trigonal HfZr2CN2 (P3m1), neutral point defect V_Hf, 24-site supercell / rev-vdW-DF2 / density of states within about 0.4 eV of the Fermi energy: 0.186 states/eV per atom
LiC6 (Cmmm), O substituting for C, 1 in 24 / r2SCAN / density of states within about 0.4 eV of the Fermi energy: 0.101 states/eV per atom
MnFeO3 (R3c) / LAK (remark: not the ground state) / density of states within about 0.4 eV of the Fermi energy: 0.509 states/eV per atom / spin polarisation of the electronic states near the Fermi level: -31.32 % / maximum local spin moment: 4.124 μ_B
awaruite (FeNi3) / r2SCAN / density of states within about 0.4 eV of the Fermi energy: 0.566 states/eV per atom / spin polarisation of the electronic states near the Fermi level: -55.61 % / maximum local spin moment: 3.161 μ_B [observed: ordered moment 2.97 μB (Cu3Au type (L1_2), for Fe, 298 K, neutron diffraction and magnetization)]
tetragonal RuCo3Al4 (P4/mmm) / PBEsol / density of states within about 0.4 eV of the Fermi energy: 0.491 states/eV per atom
trigonal MoP (P3m1), neutral point defect V_Mo, +2.4% biaxial strain in the (0001) plane, 36-atom supercell / PBEsol / density of states within about 0.4 eV of the Fermi energy: 0.439 states/eV per atom
trigonal TaWS2Se2 (P3m1) / r2SCAN+D3(BJ) / density of states within about 0.4 eV of the Fermi energy: 0.347 states/eV per atom
monoclinic Si3GeC2 (P21) / TPSS / density of states within about 0.4 eV of the Fermi energy: 0.182 states/eV per atom
B1 InN / TPSS (remark: doubtful) / density of states within about 0.4 eV of the Fermi energy: 0.024 states/eV per atom
hexagonal Mg5In (P-62m), point defect Si_In, 1 out of 6 / PBEsol / density of states within about 0.4 eV of the Fermi energy: 0.393 states/eV per atom
triclinic TaNbTeSe7 (P1) / PBEsol / density of states within about 0.4 eV of the Fermi energy: 0.284 states/eV per atom / mixing energy relative to TaNbTe8 and TaNbSe8 in the P422 structure: 2.706 meV per atom
trigonal CuZnO2 (P3m1), neutral point defect V_Zn, 36-site supercell / LDA / density of states within about 0.4 eV of the Fermi energy: 0.782 states/eV per atom